First-principles data

Within ωB97M-V/SMD//B3LYP-D4, the cleavage of the Ge-H bond in Ge(GeH3)F2-H (Ge cluster model) by aqueous HF2⁻ (3 additional explicit waters, etchant concentration 1 mol/L, associative mechanism, alternative to the lowest-energy path located) (remark: this method missed its lab check; rough, as a constrained structure stands in for a saddle; ωB97M-V's barriers for Ge and SiGe are far above those from measured etch rates) is found to have a ΔG‡ at 25 °C (maximum rise in G from the reactants or any prior minimum) of 117.7 kJ mol⁻¹. the wet-etch step in which aqueous F⁻ breaks the Si-O bond of the SiO2 cluster model Si(OSiH3)3-OH (3 additional explicit water molecules, 1 M etchant, associative mechanism) was studied in r2SCAN-D4/SMD//B3LYP-D4 (remark: this method missed its lab check), where its ΔG‡ at 25 °C (maximum rise in G from the reactants or any prior minimum) equals 78.9 kJ mol⁻¹ and its per-bond log10 TST rate (rate in s⁻¹) for 1 M etchant at T = 25 °C equals -1.0. Within DLPNO-CCSD(T)/CBS//B3LYP-D4 plus ωB97M-V/SMD solvation, the aqueous cleavage of the Ge-Si bond of Ge(SiH3)(OH)2-SiH3 (a cluster model of SiGe) by F⁻ (2 further explicit waters, etchant at 1 mol/L, an alternative to the lowest path found, direct path with no adduct) (remark: this method missed its lab check; rough, as a constrained structure stands in for a saddle; ωB97M-V's barriers for Ge and SiGe are far above those from measured etch rates) is found to have a ΔG‡ at 25 °C (maximum rise in G from the reactants or any prior minimum) of 114.3 kJ mol⁻¹. the aqueous-phase reaction of the OH⁻ anion with the cyclic silicon nitride cluster SiF2NH(SiH2NH)2 that breaks the Si–N bond of SiF2-NH (3 additional explicit water molecules, 1 M etchant, associative mechanism) was studied in ωB97M-V/SMD//B3LYP-D4 (remark: this method missed its lab check; ωB97M-V's Si-N barriers are far below those from measured etch rates), where its ΔG‡ at 25 °C (maximum rise in G from the reactants or any prior minimum) equals 53.5 kJ mol⁻¹, its per-bond log10 TST rate (rate in s⁻¹) for 1 M etchant at T = 25 °C equals 3.4 and its dilute-limit log k at 25 °C (k = second-order Eyring rate constant per bond in M⁻¹ s⁻¹) equals 3.4. the aqueous-phase reaction of HF2⁻ with the hydrogen-terminated Si10 cage that cleaves the SiHF-Si bond at an edge site representing the (100) surface (3 additional explicit waters, etchant concentration 1 mol/L, associative mechanism, alternative to the lowest-energy path located) was studied in LC-ωPBE-D3(BJ)/SMD//B3LYP-D4 (remark: this method missed its lab check; rough, as a constrained structure stands in for a saddle), where its ΔG‡ at 25 °C (maximum rise in G from the reactants or any prior minimum) equals 90.2 kJ mol⁻¹. Within ωB97M-V/C-PCM//B3LYP-D4, the aqueous cleavage of the Si-O bond of SiF3-OSO2OH (a cluster model of SiO2 in sulfuric acid) by HF2⁻ (3 additional explicit water molecules, 1 M etchant, associative mechanism) (remark: this method missed its lab check) is found to have a ΔG‡ at 25 °C (maximum rise in G from the reactants or any prior minimum) of 19.9 kJ mol⁻¹ and a per-bond log10 TST rate (rate in s⁻¹) for 1 M etchant at T = 25 °C of 9.3. the combined attack of HF(aq) and H3O⁺(aq) that cleaves the Si–N bond in silicon nitride modeled as the cluster SiF3-N(SiH3)2 (explicit solvation by 3 extra waters, 1 molar etchant in preassociated form, associative channel) was studied in DLPNO-CCSD(T)/CBS//B3LYP-D4 plus ωB97M-V/SMD solvation (remark: this method missed its lab check; ωB97M-V's Si-N barriers are far below those from measured etch rates), where its ΔG‡ at 25 °C (maximum rise in G from the reactants or any prior minimum) equals 53.8 kJ mol⁻¹ and its log10 of the reaction rate per bond in 1/s from the Eyring equation at 25 °C with the preassociated etchant complex at 1 M equals 3.4. Within r2SCAN-D4/SMD//B3LYP-D4, the reaction Si(OH)3-OGa(OH)2(H2O) + H2O (aqueous Si–O cleavage, Ga silicate cluster model) (alternative associative route rather than the lowest found, in neat water with 3 additional explicit waters) (remark: this method missed its lab check; the metal has fewer neighbors than in many solids, so may react far more easily than its film; the metal may hold too few waters; forms with a further bridge, which can be much lower, were left out) is found to have a ΔG‡ at 25 °C (maximum rise in G from the reactants or any prior minimum) of 71.8 kJ mol⁻¹. Within PBE0-D3(BJ)/SMD//B3LYP-D4, Ge–Ge bond cleavage in GeH2(GeH3)-GeH3 (Ge cluster model) by H2O, assisted by NH3, in aqueous solution (reactants plus 3 explicit H2O, etchant conc. 1 M, direct non-adduct route) (remark: this method missed its lab check; ωB97M-V's barriers for Ge and SiGe are far above those from measured etch rates) is found to have a ΔG‡ at 25 °C (maximum rise in G from the reactants or any prior minimum) of 133.0 kJ mol⁻¹ and a per-bond log10 TST rate (rate in s⁻¹) for 1 M etchant at T = 25 °C of -10.5. Within r2SCAN-D4/SMD//B3LYP-D4, the aqueous oxidation of the Si-H bond of Si(NH2)3-H (a cluster model of hydrogen-rich nitride or polysilazane) by peracetic acid (3 further explicit waters, etchant at 1 mol/L, multistep oxidation) (remark: this method missed its lab check; probably overstates the barrier, as another protonated group would leave first) is found to have a ΔG‡ at 25 °C (maximum rise in G from the reactants or any prior minimum) of 17.2 kJ mol⁻¹ and a per-bond log10 TST rate (rate in s⁻¹) for 1 M etchant at T = 25 °C of 9.8. Within ωB97M-V/SMD//B3LYP-D4, the Si-O bond-breaking step in wet etching of low-k OSG (modeled by the Si(CH3)(OH)2-OH cluster) by HF plus H3O⁺ in water (3 additional explicit water molecules, 1 M preassociated etchant, alternative associative pathway, not the lowest path found) (remark: this method missed its lab check) is found to have a ΔG‡ at 25 °C (maximum rise in G from the reactants or any prior minimum) of 67.4 kJ mol⁻¹. Within ωB97M-V/C-PCM//B3LYP-D4, the aqueous cleavage of the Si-O bond of Si(OH)2-O in the ring Si(OH)2O(SiH2O)4 (a cluster model of SiO2) by H3PO4 (3 additional explicit water molecules, 1 M etchant, associative mechanism) (remark: this method missed its lab check) is found to have a ΔG‡ at 25 °C (maximum rise in G from the reactants or any prior minimum) of 62.9 kJ mol⁻¹ and a per-bond log10 TST rate (rate in s⁻¹) for 1 M etchant at T = 25 °C of 1.8.